First-principles data

With MACE-MPA-0 (machine-learned potential), we obtain for tetragonal TiWAl2Co2 (P-4m2) (2 + 2 superlattice) a formation energy of -0.25 eV atom⁻¹.
With PBE+D3(BJ), we obtain for a two-dimensional crystal of InSbSe2Te (two layers, parallel, Te over In) a lattice parameter a of 4.058 Å, an average nearest-neighbor distance of 2.844 Å, a separation of the outermost nuclei along the surface normal of 16.39 Å and a spacing d between monolayer centers in the bilayer of 9.668 Å.
Calculations on rhombohedral Cu2TaNbO6 (R-3) (1 + 1 superlattice) with LDA yield an average volume per atom of 10.7 Å^3/atom.
Calculations on tetragonal CeLaTa2SeS (P4mm) (1 + 1 superlattice) with SevenNet-l3i5 (machine-learned potential) yield an elastic constant C11 of 103.2 GPa, an elastic constant C12 of 87.43 GPa, an elastic constant C13 of 43.76 GPa, an elastic constant C33 of 96.84 GPa, an elastic constant C44 of -28.42 GPa and a highest Gamma-point phonon wavenumber of the calculated cell of 230.3 cm⁻¹.